Calculations on a neutral Te vacancy in Zn5S3Te2 in C2 (40-atom cell, from the pure elements) with r²SCAN yield a ΔE_f of 3.22 eV.
With r²SCAN, we obtain for a neutral antimony-on-aluminum antisite defect (SbAl) (site 6 of 6) in monoclinic Al2SbBi in Pm (24-atom cell, chemical potentials of the pure elements) (remark: doubtful: it includes the strain energy of another functional's geometry) a ΔE_f of 1.74 eV.